Calculated properties

When Ca2MnWO6 [P21/c] (at 300 K) is calculated with r²SCAN+U, the phonon thermal conductivity in the a direction inside one 100 nm grain is 3.0 W/m·K, the b-axis κph within one 100 nm crystallite is 2.7 W/m·K and the single-grain lattice thermal conductivity κl (c axis, 100 nm grain) is 2.9 W/m·K.
We ran r²SCAN + SOC on electrons in NaAlP2O7 [P21/c] and found that its (PF/τ)_max (300 K) is 3.0 ×10¹⁰ W/(m K² s), its (PF/τ)_max (600 K) is 8.2 ×10¹⁰ W/(m K² s) and its (PF/τ)_max (900 K) is 15 ×10¹⁰ W/(m K² s).